Calculated properties

According to r2SCAN+rVV10, a Janus Te–W–S monolayer (H-WSTe) placed Te face down on single-layer MoSe2 with the AbA CbC stacking pattern (sites lettered from the bottom, anions in capitals, strained to a common lattice) (remark: not checked against measurements) has a VBM at Γ relative to the vacuum level above of -5.955 eV, a share of the VBM partial charge density in layer 1 from the bottom of 2 %, a share of the VBM partial charge density in layer 2 from the bottom of 98 %, a CB edge position (K point) vs. top vacuum level of -5.421 eV, a fraction of the CBM state localized on layer 1 from the bottom of 100 % and a fraction of the CBM state localized on layer 2 from the bottom of 0.00 %.
According to r2SCAN+rVV10, vacancy-compensated Lu-doped Pca2₁ Hf0.5Zr0.5O2, Lu on 6.25% of cation sites and vacancies on 1.56% of O sites (stress-free, one quasi-random Hf15Zr15Lu2O63 cell, uniform polarization reversal through the tetragonal structure) has a V_TS per cation of 33.69 Å^3 and a calculated E_gap (at the transition state) of 4.2 eV.
According to DFT (r2SCAN), a Zn atom (bonded to 4 O; 3.16 Å from the defect) at an O vacancy (charge +2; the missing O was bonded to 2 In and 2 Zn; nearest metals In at 2.1 Å, Zn at 2.6 Å, Zn at 2.6 Å, In at 2.7 Å and Zn at 3.2 Å) in amorphous ternary oxide containing indium and zinc in a mole ratio of 1 to 3 (remark: not checked against measurements; a learned potential made the glass; includes a lasting rearrangement of the glass; without the cell's charged background, about 0.2 eV higher per unit of positive charge; with the core hole its sign may differ) has a Zn 1s binding energy shift without final-state effects, relative to the Zn average in the defect-free film of -0.32 eV and an initial-state Zn 1s core-level binding energy shift relative to the same atom in the defect-free structure of -0.29 eV.
According to DFT (r2SCAN), an O atom (bonded to 3 Ga; 3.30 Å from the defect) at interstitial H (charge +1; as a hydroxyl; nearest metals Ga at 2.3 Å, Ga at 2.6 Å, In at 2.7 Å, Ga at 2.9 Å and Ga at 3.1 Å) in low-density amorphous InGaZnO4 (4.75 g/cm³) (remark: not checked against measurements; a learned potential made the glass; includes a lasting rearrangement of the glass; without the cell's charged background, about 0.2 eV higher per unit of positive charge; with the core hole its sign may differ) has an O 1s binding energy shift without final-state effects, relative to the O average in the defect-free film of 0.65 eV and an initial-state O 1s core-level binding energy shift relative to the same atom in the defect-free structure of 0.17 eV.
According to DD-PBE0, V_O in a-In-Zn-O (In:Zn = 1:5) (mean over sites) (remark: a learned potential made the glass; not checked against measurements; some of its traps are shallow in r2SCAN, and may ionise in a larger cell) has a transition level ε(2+/0) measured down from the CBM of -0.09 eV, a (+2/0) charge transition level below the conduction band minimum, after any downhill hop in each charge state of -0.17 eV and a +2/0 transition level below the conduction band, with both charges kept at one site of 0.13 eV.
According to transition-state theory on r2SCAN+rVV10 with RPBE's prefactor, a single Mo adatom on Co(0001) with Si in a quarter of its top layer (remark: not checked against measurements; the added element's arrangement is assumed; only a scale, as the barrier is under 3 kT) has a hopping rate per path in the easiest direction at 400 °C of 2.6e+11 s⁻¹.
At the LAK on r2SCAN geometries level, an O atom (bonded to 1 In, 2 Ga and 1 Zn; to 1 In, 1 Ga and 1 Zn without the defect; 3.86 Å from the defect) at an O vacancy (charge 0; the missing O was bonded to 2 In and 1 Ga; nearest metals Ga at 1.6 Å, In at 1.7 Å, In at 2.2 Å, Zn at 2.7 Å and Ga at 2.7 Å) in amorphous In-Ga-Zn oxide (In:Ga:Zn = 1:3:2) (remark: such values missed their lab check; a learned potential made the glass; the sign means little, as η is near 1) shows a ¹⁷O quadrupolar coupling constant C_Q of -3.13 MHz.
According to ωB97M-V//ωB97X-D3(BJ), gaseous SiF2(OMe) (name: difluoro(methoxo)silicon) has a Si 3s character of the excess-electron orbital in the relaxed anion of 40 %, a Si 3p character of the excess-electron orbital in the relaxed anion of 36 %, a F 2p character of the excess-electron orbital in the relaxed anion of 13 %, a proportion of the additional electron's orbital in the relaxed negative ion not described by the free atoms' occupied shells of 4 % and a r.m.s. radius of the attached electron's orbital in the geometry-optimised anion of 1.6 Å.
According to HSE06 ΔSCF on r2SCAN+rVV10 geometries, a C atom (in C9H24HfN3; bonded to 2 H, N and C; one of 3 alike) of the adsorbed product of the step O-H* + Hf(NEtMe)4 → O-Hf(NEtMe)3* + HNEtMe on amorphous SiO2 with 4.1 OH groups/nm² (coverage 0.69 per nm²) (remark: its lab check passed, but had no case like this; one small patch, and a learned potential made the glass; the surface is metastable, as it has a lower form; the product may have lower forms) has a C 1s core ionization energy (relative to the vacuum level of the surface with no adsorbate, calibrated using one experimental peak) of 291.17 eV.
According to a mean-field microkinetic model on optB88-vdW//rev-vdW-DF2 (worse than guessing on published processes), thermal atomic layer deposition of Rh on Rh(111) using [RhCl(PF3)2]2, O2 and NH3, pulsed in that order (doses: 10 Pa for 2 s then 100 Pa for 10 s then 100 Pa for 10 s, with 5 s purges) (remark: this model missed its lab check; no growth of Rh, with solid RhO2 favoured; that may be false, as this functional puts deposition too far uphill) has a net Rh GPC at 200 °C of 0.00 atoms/nm².
According to r2SCAN+rVV10, a single Y atom on free-standing monolayer 1H-MoS2 doped with O at both S sites of one column (remark: this method missed its lab check) has a binding energy at the most stable site, relative to the free atom (positive = bound) of 3.89 eV, an energy at the top of the pass-through barrier, relative to the atom far from the sheet of 0.26 eV, an E_f at the lowest-energy site (μ_Y = bulk Y) of 0.44 eV, a formation energy of the pass-through transition state, referenced to bulk Y of 4.60 eV, an energy at the most stable site relative to an adatom on the pristine sheet of -1.25 eV and a transition-state energy for passing through the sheet, relative to an adatom on the pristine sheet of 2.90 eV.
According to ωB97M-V//ωB97X-D3(BJ), the reaction BH(g) → B(g) + H(g) (remark: not checked against measurements) has a bond dissociation energy at 0 K of 3.54 eV.
According to rev-vdW-DF2, solid C4H9F3Ge (SMILES [CH3][Ge]([CH3])([CH3])[C](F)(F)F) (molecular crystal, space group P21/m, 2 formula units per primitive cell, hypothetical packing copied from the Si analogue) (remark: this method missed its lab check on differences between like compounds; melting and decomposition are ignored; this functional's sublimation energies depend on the pseudopotentials) has a log₁₀(P_sat/Pa) at -100 °C of -1.1, a log₁₀(P_sat/Pa) at -50 °C of 2.3, a log₁₀(P_sat/Pa) at 0 °C of 4.4, a log₁₀(P_sat/Pa) at 25 °C of 5.2 and a solid–vapour equilibrium temperature at 1 Torr of 220 K.
At the LAK + Boltzmann transport with a constant mean free path level, Pd3Bi2Se2 (C2/m) (r2SCAN structure, axes c < b < a) (remark: not checked against measurements) shows a transverse ordinary magnetoresistance Δρ/ρ_0 (three-axis mean, B × mean free path = 100 T·nm) of 1.5 %, a transverse ordinary magnetoresistance Δρ/ρ_0 (three-axis mean, B × mean free path = 1000 T·nm) of 45 %, an ordinary (orbital) longitudinal magnetoresistance averaged over three axes at a field–mean-free-path product of 100 T nm of 0.78 % and an ordinary (orbital) longitudinal magnetoresistance averaged over three axes at a field–mean-free-path product of 1000 T nm of 18 %.
At the optB88-vdW//rev-vdW-DF2 level, CH2OH adsorbed on Mo(321) (remark: the same calculation in rev-vdW-DF2 missed its lab check) shows a formation energy referenced to gas-phase CH4, H2O and H2 of 0.29 eV.
According to rev-vdW-DF2, the decomposition of surface-bound CH3CHO to surface-bound CH2CHO and hydrogen adatom on Ru(0001) (remark: not checked against measurements) has a ΔE_rxn (species adsorbed separately) of -0.50 eV.